DFT results

crystal, case, method, remark, result
unsupported 6-cation-layer slab model of the rutile (P42/mnm) TiO2 (110) surface, "2×1 cell, bare, doped with 2 In for Ti and 1 O vacancy per 38 Å² cell, dopants in the second cation layer", r2SCAN+rVV10, not checked against measurements, solution energy (taking up bixbyite In2O3 and giving off rutile TiO2) 1.239 eV per In; doping-induced shift of the dopant-side vacuum level relative to the far-side vacuum level -0.35 eV
"free-standing wz-AlN(0001) (bulk space group P6_3mc, thickness of 7 cation layers)", "2×2 cell, with 3 × (OH⁻ added on the positive face and H⁺ added on the negative face), doped with 1 In for Al per 33 Å² cell, dopants in the middle layers", r2SCAN on r2SCAN+rVV10 geometries, not checked against measurements, solution energy (taking up wurtzite InN and giving off wurtzite AlN) 0.809 eV per In
substrate-free (100) film of beta-Ga2O3 (C2/m) made up of 6 cationic layers, "indexed on a 12.2 × 3.0 × 5.8 Å cell, 2×1 cell, bare, doped with 1 In for Ga per 35 Å² cell, dopants in the middle layers", LDA on r2SCAN+rVV10 geometries, not checked against measurements, solution energy (taking up bixbyite In2O3 and giving off β-Ga2O3) 0.320 eV per In; absolute difference in vacuum-level step between the doped and undoped films 0.13 eV